When a two-atom system of uncharged Mg and Mn in free space (lowest-lying state found, unrestricted orbitals) is calculated with scalar-relativistic r²SCAN, the ⟨S**2⟩ at r = 1.6 Å is 4.29, the ⟨S**2⟩ at r = 1.8 Å is 8.90, the ⟨S**2⟩ at r = 2 Å is 8.98, the ⟨S**2⟩ at r = 2.2 Å is 9.08, the ⟨S**2⟩ at r = 2.4 Å is 9.15 and the ⟨S**2⟩ at r = 2.6 Å is 8.80. We ran scalar-relativistic r²SCAN on a two-atom system of uncharged Ti and In in free space (lowest-lying state found, unrestricted orbitals) and found that its ⟨S**2⟩ at r = 0.6 Å is 3.77, its ⟨S**2⟩ at r = 0.7 Å is 3.77, its ⟨S**2⟩ at r = 0.8 Å is 3.77, its ⟨S**2⟩ at r = 0.9 Å is 3.77, its ⟨S**2⟩ at r = 1 Å is 3.77 and its ⟨S**2⟩ at r = 1.1 Å is 8.76. We ran scalar-relativistic r²SCAN on a two-atom system of uncharged S and Br in free space (lowest-lying state found, unrestricted orbitals) and found that its ⟨S**2⟩ at r = 0.2 Å is 3.76, its ⟨S**2⟩ at r = 0.25 Å is 3.75, its ⟨S**2⟩ at r = 0.3 Å is 3.75, its ⟨S**2⟩ at r = 0.35 Å is 3.76, its ⟨S**2⟩ at r = 0.4 Å is 3.76 and its ⟨S**2⟩ at r = 0.45 Å is 3.76. When a two-atom system of uncharged C and N in free space (lowest-lying state found, unrestricted orbitals) is calculated with scalar-relativistic r²SCAN, the ⟨S**2⟩ at r = 0.25 Å is 0.75, the ⟨S**2⟩ at r = 0.3 Å is 0.75, the ⟨S**2⟩ at r = 0.35 Å is 0.75, the ⟨S**2⟩ at r = 0.4 Å is 0.75, the ⟨S**2⟩ at r = 0.45 Å is 0.75 and the ⟨S**2⟩ at r = 0.5 Å is 0.75. When a two-atom system of uncharged Lu and W in free space (lowest-lying state found, unrestricted orbitals) is calculated with scalar-relativistic r²SCAN, the ⟨S**2⟩ at r = 1.5 Å is 0.76, the ⟨S**2⟩ at r = 1.6 Å is 0.76, the ⟨S**2⟩ at r = 1.8 Å is 3.81, the ⟨S**2⟩ at r = 2 Å is 3.91 and the ⟨S**2⟩ at r = 2.2 Å is 4.02. We ran scalar-relativistic r²SCAN on an isolated pair of neutral Si and Cl atoms (lowest electronic state found, spin-unrestricted) and found that its ⟨S**2⟩ at r = 0.125 Å is 0.75, its ⟨S**2⟩ at r = 0.15 Å is 0.75, its ⟨S**2⟩ at r = 0.2 Å is 0.75, its ⟨S**2⟩ at r = 0.25 Å is 0.75, its ⟨S**2⟩ at r = 0.3 Å is 0.76 and its ⟨S**2⟩ at r = 0.35 Å is 0.75. We ran scalar-relativistic r²SCAN on a two-atom system of uncharged Ne and Lu in free space (lowest-lying state found, unrestricted orbitals) and found that its ⟨S**2⟩ at r = 0.25 Å is 0.75, its ⟨S**2⟩ at r = 0.3 Å is 0.75, its ⟨S**2⟩ at r = 0.35 Å is 0.75, its ⟨S**2⟩ at r = 0.4 Å is 0.75, its ⟨S**2⟩ at r = 0.45 Å is 0.76 and its ⟨S**2⟩ at r = 0.5 Å is 0.76. We ran scalar-relativistic r²SCAN on a two-atom system of uncharged Ar and Rb in free space (lowest-lying state found, unrestricted orbitals) and found that its ⟨S**2⟩ at r = 0.2 Å is 0.75, its ⟨S**2⟩ at r = 0.25 Å is 0.75, its ⟨S**2⟩ at r = 0.3 Å is 0.75, its ⟨S**2⟩ at r = 0.35 Å is 0.75, its ⟨S**2⟩ at r = 0.4 Å is 0.75 and its ⟨S**2⟩ at r = 0.45 Å is 0.75. We ran scalar-relativistic r²SCAN on a two-atom system of uncharged Ne and Mn in free space (lowest-lying state found, unrestricted orbitals) and found that its ⟨S**2⟩ at r = 1.5 Å is 8.81, its ⟨S**2⟩ at r = 1.6 Å is 8.80, its ⟨S**2⟩ at r = 1.8 Å is 8.80, its ⟨S**2⟩ at r = 2 Å is 8.79, its ⟨S**2⟩ at r = 2.2 Å is 8.78 and its ⟨S**2⟩ at r = 2.4 Å is 8.78. We ran scalar-relativistic r²SCAN on a two-atom system of uncharged Fe and Rh in free space (lowest-lying state found, unrestricted orbitals) and found that its ⟨S**2⟩ at r = 0.6 Å is 0.77, its ⟨S**2⟩ at r = 0.7 Å is 3.80, its ⟨S**2⟩ at r = 0.8 Å is 3.84, its ⟨S**2⟩ at r = 0.9 Å is 3.89, its ⟨S**2⟩ at r = 1 Å is 0.85 and its ⟨S**2⟩ at r = 1.1 Å is 0.76. We ran scalar-relativistic r²SCAN on an isolated pair of neutral Rb and Sr atoms (lowest electronic state found, spin-unrestricted) and found that its ⟨S**2⟩ at r = 0.7 Å is 0.75, its ⟨S**2⟩ at r = 0.8 Å is 0.75, its ⟨S**2⟩ at r = 0.9 Å is 0.75, its ⟨S**2⟩ at r = 1 Å is 0.75, its ⟨S**2⟩ at r = 1.1 Å is 0.76 and its ⟨S**2⟩ at r = 1.2 Å is 3.81. When an isolated pair of neutral Y and Cs atoms (lowest electronic state found, spin-unrestricted) is calculated with scalar-relativistic r²SCAN, the ⟨S**2⟩ at r = 0.35 Å is 2.01, the ⟨S**2⟩ at r = 0.4 Å is 2.01, the ⟨S**2⟩ at r = 0.45 Å is 2.01, the ⟨S**2⟩ at r = 0.5 Å is 2.09, the ⟨S**2⟩ at r = 0.6 Å is 1.05 and the ⟨S**2⟩ at r = 0.7 Å is 0.00. We ran scalar-relativistic r²SCAN on a two-atom system of uncharged Sb and Pb in free space (lowest-lying state found, unrestricted orbitals) and found that its ⟨S**2⟩ at r = 1.5 Å is 0.76, its ⟨S**2⟩ at r = 1.6 Å is 0.76, its ⟨S**2⟩ at r = 1.8 Å is 0.76, its ⟨S**2⟩ at r = 2 Å is 0.76, its ⟨S**2⟩ at r = 2.2 Å is 0.76 and its ⟨S**2⟩ at r = 2.4 Å is 0.76. When a two-atom system of uncharged Ne and Sn in free space (lowest-lying state found, unrestricted orbitals) is calculated with scalar-relativistic r²SCAN, the ⟨S**2⟩ at r = 1.1 Å is 2.01, the ⟨S**2⟩ at r = 1.2 Å is 2.01, the ⟨S**2⟩ at r = 1.3 Å is 2.01, the ⟨S**2⟩ at r = 1.4 Å is 2.01, the ⟨S**2⟩ at r = 1.5 Å is 2.01 and the ⟨S**2⟩ at r = 1.6 Å is 2.01. When a two-atom system of uncharged Cr and Ba in free space (lowest-lying state found, unrestricted orbitals) is calculated with scalar-relativistic r²SCAN, the ⟨S**2⟩ at r = 0.3 Å is 0.00, the ⟨S**2⟩ at r = 0.35 Å is 0.00, the ⟨S**2⟩ at r = 0.4 Å is 3.01, the ⟨S**2⟩ at r = 0.45 Å is 0.00, the ⟨S**2⟩ at r = 0.5 Å is 0.00 and the ⟨S**2⟩ at r = 0.6 Å is 0.00. When a two-atom system of uncharged Ru and Ba in free space (lowest-lying state found, unrestricted orbitals) is calculated with scalar-relativistic r²SCAN, the ⟨S**2⟩ at r = 0.35 Å is 0.00, the ⟨S**2⟩ at r = 0.4 Å is 0.00, the ⟨S**2⟩ at r = 0.45 Å is 0.00, the ⟨S**2⟩ at r = 0.5 Å is 0.00, the ⟨S**2⟩ at r = 0.6 Å is 2.01 and the ⟨S**2⟩ at r = 0.7 Å is 1.01. When a two-atom system of uncharged Sr and Hf in free space (lowest-lying state found, unrestricted orbitals) is calculated with scalar-relativistic r²SCAN, the ⟨S**2⟩ at r = 1.4 Å is 6.01, the ⟨S**2⟩ at r = 1.5 Å is 6.02, the ⟨S**2⟩ at r = 1.6 Å is 6.02, the ⟨S**2⟩ at r = 1.8 Å is 6.03, the ⟨S**2⟩ at r = 2 Å is 6.02 and the ⟨S**2⟩ at r = 2.2 Å is 6.03. We ran scalar-relativistic r²SCAN on an isolated pair of neutral Zn and Se atoms (lowest electronic state found, spin-unrestricted) and found that its ⟨S**2⟩ at r = 0.25 Å is 2.00, its ⟨S**2⟩ at r = 0.3 Å is 0.00, its ⟨S**2⟩ at r = 0.35 Å is 0.00, its ⟨S**2⟩ at r = 0.4 Å is 0.00, its ⟨S**2⟩ at r = 0.45 Å is 6.00 and its ⟨S**2⟩ at r = 0.5 Å is 2.01. When a two-atom system of uncharged Be and N in free space (lowest-lying state found, unrestricted orbitals) is calculated with scalar-relativistic r²SCAN, the ⟨S**2⟩ at r = 0.25 Å is 0.75, the ⟨S**2⟩ at r = 0.3 Å is 0.75, the ⟨S**2⟩ at r = 0.35 Å is 0.75, the ⟨S**2⟩ at r = 0.4 Å is 0.75, the ⟨S**2⟩ at r = 0.45 Å is 0.75 and the ⟨S**2⟩ at r = 0.5 Å is 0.75. We ran scalar-relativistic r²SCAN on a two-atom system of uncharged N and Re in free space (lowest-lying state found, unrestricted orbitals) and found that its ⟨S**2⟩ at r = 0.5 Å is 0.00, its ⟨S**2⟩ at r = 0.6 Å is 0.00, its ⟨S**2⟩ at r = 0.7 Å is 0.00, its ⟨S**2⟩ at r = 0.8 Å is 0.00, its ⟨S**2⟩ at r = 0.9 Å is 2.00 and its ⟨S**2⟩ at r = 1 Å is 2.00. We ran scalar-relativistic r²SCAN on a two-atom system of uncharged Ge and Re in free space (lowest-lying state found, unrestricted orbitals) and found that its ⟨S**2⟩ at r = 0.35 Å is 0.75, its ⟨S**2⟩ at r = 0.4 Å is 0.75, its ⟨S**2⟩ at r = 0.45 Å is 0.76, its ⟨S**2⟩ at r = 0.5 Å is 0.75, its ⟨S**2⟩ at r = 0.6 Å is 0.75 and its ⟨S**2⟩ at r = 0.7 Å is 0.75. When an isolated pair of neutral Cr and Pd atoms (lowest electronic state found, spin-unrestricted) is calculated with scalar-relativistic r²SCAN, the ⟨S**2⟩ at r = 1.2 Å is 2.01, the ⟨S**2⟩ at r = 1.3 Å is 2.01, the ⟨S**2⟩ at r = 1.4 Å is 6.02, the ⟨S**2⟩ at r = 1.5 Å is 6.16, the ⟨S**2⟩ at r = 1.6 Å is 6.16 and the ⟨S**2⟩ at r = 1.8 Å is 6.19. When an isolated pair of neutral Na and Te atoms (lowest electronic state found, spin-unrestricted) is calculated with scalar-relativistic r²SCAN, the ⟨S**2⟩ at r = 0.25 Å is 3.75, the ⟨S**2⟩ at r = 0.3 Å is 3.75, the ⟨S**2⟩ at r = 0.35 Å is 0.75, the ⟨S**2⟩ at r = 0.45 Å is 0.75, the ⟨S**2⟩ at r = 0.5 Å is 0.75 and the ⟨S**2⟩ at r = 0.6 Å is 0.76. We ran scalar-relativistic r²SCAN on a two-atom system of uncharged Tc and Pt in free space (lowest-lying state found, unrestricted orbitals) and found that its ⟨S**2⟩ at r = 1.5 Å is 0.75, its ⟨S**2⟩ at r = 1.6 Å is 0.75, its ⟨S**2⟩ at r = 1.8 Å is 8.78, its ⟨S**2⟩ at r = 2 Å is 8.79 and its ⟨S**2⟩ at r = 2.2 Å is 8.80. We ran scalar-relativistic r²SCAN on a two-atom system of uncharged N and Lu in free space (lowest-lying state found, unrestricted orbitals) and found that its ⟨S**2⟩ at r = 0.5 Å is 2.01, its ⟨S**2⟩ at r = 0.6 Å is 2.00, its ⟨S**2⟩ at r = 0.7 Å is 2.00, its ⟨S**2⟩ at r = 0.8 Å is 0.00, its ⟨S**2⟩ at r = 0.9 Å is 0.00 and its ⟨S**2⟩ at r = 1 Å is 0.38. When a two-atom system of uncharged Ca and Au in free space (lowest-lying state found, unrestricted orbitals) is calculated with scalar-relativistic r²SCAN, the ⟨S**2⟩ at r = 0.7 Å is 0.76, the ⟨S**2⟩ at r = 0.8 Å is 0.76, the ⟨S**2⟩ at r = 0.9 Å is 0.76, the ⟨S**2⟩ at r = 1 Å is 0.76, the ⟨S**2⟩ at r = 1.1 Å is 0.76 and the ⟨S**2⟩ at r = 1.2 Å is 0.76. We ran scalar-relativistic r²SCAN on a two-atom system of uncharged Si and Ar in free space (lowest-lying state found, unrestricted orbitals) and found that its ⟨S**2⟩ at r = 1.6 Å is 2.02, its ⟨S**2⟩ at r = 1.8 Å is 2.03, its ⟨S**2⟩ at r = 2 Å is 2.02, its ⟨S**2⟩ at r = 2.2 Å is 2.02, its ⟨S**2⟩ at r = 2.4 Å is 2.02 and its ⟨S**2⟩ at r = 2.6 Å is 2.01. When an isolated pair of neutral Br and Sr atoms (lowest electronic state found, spin-unrestricted) is calculated with scalar-relativistic r²SCAN, the ⟨S**2⟩ at r = 1.3 Å is 3.75, the ⟨S**2⟩ at r = 1.4 Å is 0.76, the ⟨S**2⟩ at r = 1.5 Å is 0.75, the ⟨S**2⟩ at r = 1.6 Å is 0.75, the ⟨S**2⟩ at r = 1.8 Å is 0.75 and the ⟨S**2⟩ at r = 2 Å is 0.75. When a two-atom system of uncharged V and Lu in free space (lowest-lying state found, unrestricted orbitals) is calculated with scalar-relativistic r²SCAN, the ⟨S**2⟩ at r = 1.3 Å is 1.00, the ⟨S**2⟩ at r = 1.4 Å is 1.00, the ⟨S**2⟩ at r = 1.5 Å is 1.00, the ⟨S**2⟩ at r = 1.6 Å is 1.00, the ⟨S**2⟩ at r = 1.8 Å is 2.05 and the ⟨S**2⟩ at r = 2 Å is 6.23. When an isolated pair of neutral F and Hf atoms (lowest electronic state found, spin-unrestricted) is calculated with scalar-relativistic r²SCAN, the ⟨S**2⟩ at r = 1.1 Å is 0.76, the ⟨S**2⟩ at r = 1.2 Å is 0.76, the ⟨S**2⟩ at r = 1.3 Å is 0.77, the ⟨S**2⟩ at r = 1.4 Å is 0.77, the ⟨S**2⟩ at r = 1.5 Å is 0.78 and the ⟨S**2⟩ at r = 1.6 Å is 0.79. When a two-atom system of uncharged Ge and Au in free space (lowest-lying state found, unrestricted orbitals) is calculated with scalar-relativistic r²SCAN, the ⟨S**2⟩ at r = 0.35 Å is 1.17, the ⟨S**2⟩ at r = 0.4 Å is 0.78, the ⟨S**2⟩ at r = 0.45 Å is 0.77, the ⟨S**2⟩ at r = 0.5 Å is 0.76, the ⟨S**2⟩ at r = 0.6 Å is 0.76 and the ⟨S**2⟩ at r = 0.7 Å is 0.76. We ran scalar-relativistic r²SCAN on a two-atom system of uncharged Ti and Ge in free space (lowest-lying state found, unrestricted orbitals) and found that its ⟨S**2⟩ at r = 1.2 Å is 2.01, its ⟨S**2⟩ at r = 1.3 Å is 2.01, its ⟨S**2⟩ at r = 1.4 Å is 2.01, its ⟨S**2⟩ at r = 1.5 Å is 2.02, its ⟨S**2⟩ at r = 1.6 Å is 2.01 and its ⟨S**2⟩ at r = 1.8 Å is 2.02.